r²SCAN gives KCu(CO3)F (space group Pmc21) (at 300 K) a median speed (heat carriers along the best direction) of 1.8 km/s and a median lifetime (heat carriers along the best direction) of 1.6 ps.
r²SCAN predicts that AsLa₃O₃ (space group C2/m) (absolute temperature 600 K) has a median speed (heat carriers along the worst direction) of 1.5 km/s and a median lifetime (heat carriers along the worst direction) of 4.4 ps.
r2SCAN+rVV10 gives AcITl (space group R-3m) (absolute temperature 300 K) a median speed (heat carriers along the best direction) of 0.97 km/s and a median lifetime (heat carriers along the best direction) of 27 ps.
r²SCAN predicts that BaMnO₆Rh (space group P312) (absolute temperature 600 K) has a median speed (heat carriers along the best direction) of 2.0 km/s and a median lifetime (heat carriers along the best direction) of 2.4 ps.
r2SCAN+U gives ferric antimonate (FeSbO₄) (space group Cmmm) (absolute temperature 600 K) a median speed (heat carriers along the worst direction) of 2.7 km/s and a median lifetime (heat carriers along the worst direction) of 5.6 ps.
r2SCAN+rVV10 predicts that 2H-tungsten(IV) sulfide (absolute temperature 600 K) has a median speed (heat carriers along the worst direction) of 1.4 km/s and a median lifetime (heat carriers along the worst direction) of 68 ps.
r²SCAN predicts that ZrCuSiAs-type LaMnAsO (space group P4/nmm) (at 600 K) has a median speed (heat carriers along the worst direction) of 1.9 km/s and a median lifetime (heat carriers along the worst direction) of 28 ps.
r2SCAN+rVV10 gives indium(II) telluride (InTe) (space group P-6m2) (absolute temperature 300 K) a median speed (heat carriers along the worst direction) of 0.67 km/s and a median lifetime (heat carriers along the worst direction) of 67 ps.
r2SCAN+U+rVV10 predicts that MgNi3F8 (space group R-3m) (at 600 K) has a median speed (heat carriers along the best direction) of 2.7 km/s and a median lifetime (heat carriers along the best direction) of 2.5 ps.
r²SCAN gives BaO₆PdRh (space group P312) (absolute temperature 600 K) a median speed (heat carriers along the best direction) of 2.1 km/s and a median lifetime (heat carriers along the best direction) of 2.1 ps.
r2SCAN+rVV10 predicts that AsSb₂Se₂ (space group C2/m) (absolute temperature 300 K) has a median speed (heat carriers along the worst direction) of 1.1 km/s and a median lifetime (heat carriers along the worst direction) of 23 ps.
r2SCAN+rVV10 gives InS₃Sc (space group Cmc2₁) (absolute temperature 300 K) a median speed (heat carriers along the worst direction) of 1.7 km/s and a median lifetime (heat carriers along the worst direction) of 67 ps.
r2SCAN+rVV10 predicts that BaCuLaTe₃ (space group Pnma) (absolute temperature 300 K) has a median speed (heat carriers along the worst direction) of 1.2 km/s and a median lifetime (heat carriers along the worst direction) of 18 ps.
r2SCAN+rVV10 gives plumbous oxide (PbO) (space group Pnma) (absolute temperature 300 K) a median speed (heat carriers along the worst direction) of 0.90 km/s and a median lifetime (heat carriers along the worst direction) of 31 ps.
r²SCAN predicts that AlCa₂MnSe₅ (space group Cmc2₁) (absolute temperature 300 K) has a median speed (heat carriers along the worst direction) of 1.2 km/s and a median lifetime (heat carriers along the worst direction) of 3.7 ps.
r²SCAN gives AgGa₅S₄Se₄ (space group P-42m) (absolute temperature 300 K) a median speed (heat carriers along the worst direction) of 1.3 km/s and a median lifetime (heat carriers along the worst direction) of 67 ps.
r²SCAN predicts that orthorhombic trizirconium tetranitride (absolute temperature 300 K) has a median speed (heat carriers along the best direction) of 2.4 km/s and a median lifetime (heat carriers along the best direction) of 3.2 ps.
r2SCAN+U+rVV10 gives Br₈CdMn₃ (space group R-3m) (absolute temperature 300 K) a median speed (heat carriers along the worst direction) of 1.1 km/s and a median lifetime (heat carriers along the worst direction) of 25 ps.
r2SCAN+rVV10 gives 1T-CCl₂Gd₂ (absolute temperature 300 K) a median speed (heat carriers along the worst direction) of 1.9 km/s and a median lifetime (heat carriers along the worst direction) of 120 ps.
r²SCAN predicts that lanthanum yttrium sulfide (LaYS₃) (space group P2₁/m) (absolute temperature 600 K) has a median speed (heat carriers along the worst direction) of 1.5 km/s and a median lifetime (heat carriers along the worst direction) of 4.2 ps.
r2SCAN+rVV10 predicts that Cl₆MgZr (space group P-31c) (absolute temperature 300 K) has a median speed (heat carriers along the best direction) of 1.8 km/s and a median lifetime (heat carriers along the best direction) of 6.8 ps.
r2SCAN+rVV10 gives Bi₂S₂Se (space group R-3m) (absolute temperature 300 K) a median speed (heat carriers along the best direction) of 1.4 km/s and a median lifetime (heat carriers along the best direction) of 15 ps.
r²SCAN predicts that AgCuAl2S4 (space group I-42m) (at 300 K) has a median speed (heat carriers along the best direction) of 2.3 km/s and a median lifetime (heat carriers along the best direction) of 4.2 ps.
r2SCAN+rVV10 predicts that GaOCl (space group Pmmn) (at 300 K) has a median speed (heat carriers along the worst direction) of 1.7 km/s and a median lifetime (heat carriers along the worst direction) of 86 ps.